According to r2SCAN on r2SCAN+rVV10 geometries, the reaction Si-CH3 + NH3 → Si-NH2 + CH4 of one molecule with one Si-CH3 bond in hydrogenated amorphous silicon-carbon alloy (a-SiC:H) with 42 at.% H (model composition Si$_{40}$C$_{44}$H$_{60}$) (mean over 3 typical bonds) (remark: the same calculation in r2SCAN+rVV10 missed its lab check on reaction energies; the glass is a bond-switching model) has a reaction energy ΔE (from the isolated molecule and bare glass, byproduct released as gas, negative if favorable) of -0.79 eV.